Computed values

- AgTeI (C2/m), (010) surface plane, 4.2 Å thick film: SOGGA (remark: doubtful: it includes the strain energy of another functional's geometry) surface energy 0.30 J/m2
- In4Ga3AlN8 (Cmm2), Si substituting for In (site 3 of 3), 1 in 8: HSE06 (remark: doubtful: it includes the strain energy of another functional's geometry) substitution energy -1.49 eV
- Ge3Si3C2 (Pmm2): r2SCAN lattice constant a 3.522 Å, lattice constant b 3.563 Å, lattice constant c 10.10 Å, density 4.273 g/cm³, mean distance to the nearest neighbour 2.136 Å, mean distance from Ge to its 4 nearest neighbours 2.194 Å
- LiDySe2 (R-3m), (11-20) surface plane, 4.0 Å thick film: PBEsol electron affinity 4.92 eV
- MnAuSe4 (P2/m), Cd substituting for Mn, 25% Cd: HSE06 net spin moment of the cell 10.92 μB, largest spin moment on one atom 3.804 μB
- Y5Si3 (P63/mcm), Ta-for-Y substitution (15-fold site), 1 out of 20: PBEsol substitution energy 1.73 eV
- TiWCo3Al3 (P-4m2), neutral W-on-Co antisite (next to 4 Al, 4 Co and 4 W), 32-atom cell, from the pure elements: HSE06 (remark: doubtful: it includes the strain energy of another functional's geometry) formation energy 1.09 eV
- ScPdCuSn (F-43m), (110) surface plane, 6.8 Å thick film: BLYP (remark: doubtful: it includes the strain energy of another functional's geometry) surface energy 0.82 J/m2
- Ta4MoSi3C8 (P3m1), N-for-C substitution (site 4 of 8), 1 out of 24: PBEsol+DMFT largest lasting moment of a d shell in the paramagnet 0.377 μB, largest instantaneous moment of a d shell 1.805 μB
- Ti3Te, slab model of the (111) surface, with a thickness of about 7 Å: PBEsol density of states within about 0.2 eV of the Fermi level 1.433 states/eV per atom
- NaLiMnBr2Cl2 (Pm): r2SCAN density 3.123 g/cm³, mean distance to the nearest neighbour 2.626 Å, lattice constant a 7.889 Å, lattice constant b 3.840 Å, lattice constant c 11.11 Å, β of the conventional cell 94.27 °
- Ti4N (Pm-3m), neutral Ti-site vacancy (12-fold site), 35-atom supercell, N-rich conditions: HSE06 (remark: doubtful: it includes the strain energy of another functional's geometry) formation energy 1.44 eV
- Cd4HgSeTe4 (P1): PET-MAD-S 1.6 (machine-learned potential) volume 34.0 Å³/atom
- Ti4RuPd (P4/mmm): WC density of states within about 0.2 eV of the Fermi level 0.720 states/eV per atom
- yttrium oxyselenide (I4/mmm): HSE03+SOC theoretical band gap 2.75 eV
- Ti2NbZn3 (P4/mmm), Ta-for-Ti substitution, 1 out of 8: r2SCAN+D3(BJ) (remark: doubtful: it includes the strain energy of another functional's geometry) substitution energy 0.39 eV